Simulation summary

r²SCAN+rVV10 on rescaled r²SCAN geometries run on Ir [Fm-3m], I trapped at a vacancy, I next to 12 Ir (remark: not checked against measurements; the small cell strains the interstitial, raising its energy) finished: binding energy of interstitial I to the vacancy (positive if they attract, without zero-point energy) = 9.91 eV, binding energy of interstitial I to the vacancy (positive if they attract, with zero-point energy from r2SCAN) = 9.94 eV
PBEsol on rescaled r²SCAN geometries run on Al3Sc [Pm-3m], I trapped at a vacancy of Sc, I next to 3 Sc and 9 Al, one Al atom moved from its own site to a site of Sc (remark: not checked against measurements; the small cell strains the interstitial, raising its energy) finished: binding energy of interstitial I to the vacancy (positive if they attract, without zero-point energy) = 2.84 eV, binding energy of interstitial I to the vacancy (positive if they attract, with zero-point energy from r2SCAN) = 2.84 eV